{"compound": "(10-10) Ru₃Co surface", "space_group": "P6₃/mmc", "system": "9.1 Å film", "method": "vdW-DF-C09", "surface energy [J/m2]": 3.64}
{"compound": "(100) HfCoSi surface", "space_group": "I4/mmm", "system": "9.2 Å film", "method": "mBEEF", "remark": "doubtful: it includes the strain energy of another functional's geometry", "surface energy [J/m2]": 2.58}
{"compound": "(11-20) VCoSi surface", "space_group": "R-3m", "system": "3.7 Å film", "method": "r2SCAN", "remark": "doubtful: the cells may be in different spin or electronic states, so their differences needn't come from the stated change", "surface energy [J/m2]": 2.18}
{"compound": "(100) Ta₆Nb surface", "space_group": "C2/m", "system": "15.4 Å film", "method": "PBEsol", "surface energy [J/m2]": 2.82}
{"compound": "(100) ScZrTiAl surface", "space_group": "P4/nmm", "system": "6.2 Å film", "method": "MACE-MPA-0 (machine-learned potential)", "surface energy [J/m2]": 1.49}
{"compound": "(010) Cd₄HgSe₂Te₃ surface", "space_group": "R3m", "system": "9.0 Å film", "method": "PBEsol+D3(BJ)", "remark": "doubtful: it includes the strain energy of another functional's geometry", "surface energy [J/m2]": 0.48}
{"compound": "(001) Ca₂Ir₂Al₃ surface", "space_group": "C2/m", "system": "12.8 Å film", "method": "N12", "remark": "doubtful: it includes the strain energy of another functional's geometry", "surface energy [J/m2]": 1.52}
{"compound": "(100) Zr₂ZnAl surface", "space_group": "I4/mmm", "system": "4.3 Å film", "method": "r2SCAN", "surface energy [J/m2]": 1.66}
{"compound": "La3Pd2CuAl3", "space_group": "P-62m", "system": "(10-10) surface, 12.5 Å film", "method": "MACE-MPA-0 (machine-learned potential)", "surface energy [J/m2]": 0.94}
{"compound": "(110) Rh₅Ni surface", "space_group": "P4/mmm", "system": "3.8 Å film", "method": "vdW-DF2", "remark": "doubtful: it includes the strain energy of another functional's geometry", "surface energy [J/m2]": 1.84}
{"compound": "Ni3Cu5In4", "space_group": "P-3m1", "system": "(10-10) surface, 3.7 Å film", "method": "vdW-DF3-opt2", "remark": "doubtful: it includes the strain energy of another functional's geometry", "surface energy [J/m2]": 1.20}
{"compound": "(001) NaCl-type CeO surface", "system": "12.3 Å film", "method": "r2SCAN", "surface energy [J/m2]": 1.21}
{"compound": "SrAgCrTe3", "space_group": "P21/m", "system": "(010) surface, 8.4 Å film", "method": "PET-OMat-S (machine-learned potential)", "surface energy [J/m2]": 0.41}
{"compound": "(10-10) Ta₂NbP₃ surface", "space_group": "R32", "system": "8.2 Å film", "method": "PBEsol", "surface energy [J/m2]": 2.77}
{"compound": "RuRh2NiAl4", "space_group": "P4mm", "system": "(110) surface, 10.5 Å film", "method": "LDA", "remark": "doubtful: it includes the strain energy of another functional's geometry", "surface energy [J/m2]": 2.41}
{"compound": "(11-20) SrLaPt₂P₂ surface", "space_group": "P-3m1", "system": "8.3 Å film", "method": "PBEsol", "surface energy [J/m2]": 1.30}
{"compound": "HfZrCoAs", "space_group": "P21/m", "system": "(100) surface, 9.9 Å film", "method": "PBEsol", "surface energy [J/m2]": 1.70}
{"compound": "(001) YRh₂Zn₄ surface", "space_group": "P4₂/mnm", "system": "10.3 Å film", "method": "LDA", "remark": "doubtful: it includes the strain energy of another functional's geometry", "surface energy [J/m2]": 1.81}
{"compound": "(11-20) Sc₂CS surface", "space_group": "P6₃/mmc", "system": "3.4 Å film", "method": "r2SCAN+rVV10", "surface energy [J/m2]": 1.54}
{"compound": "(110) BeH₂ surface", "space_group": "I-42d", "system": "11.1 Å film", "method": "PBEsol", "surface energy [J/m2]": 1.00}
{"compound": "(001) TiNi₄P₂ surface", "space_group": "P4₂/mnm", "system": "8.8 Å film", "method": "SOGGA", "remark": "doubtful: it includes the strain energy of another functional's geometry", "surface energy [J/m2]": 2.38}
{"compound": "(100) SrPdAuSi₂ surface", "space_group": "I-4m2", "system": "4.3 Å film", "method": "PBEsol", "surface energy [J/m2]": 1.03}
{"compound": "Co3Pt3Ni2", "space_group": "Immm", "system": "(100) surface, 7.3 Å film", "method": "r2SCAN", "surface energy [J/m2]": 2.25}
{"compound": "(111) ZrCd₃ surface", "space_group": "Pm-3m", "system": "10.0 Å film", "method": "HSE06", "remark": "doubtful: it includes the strain energy of another functional's geometry", "surface energy [J/m2]": 1.06}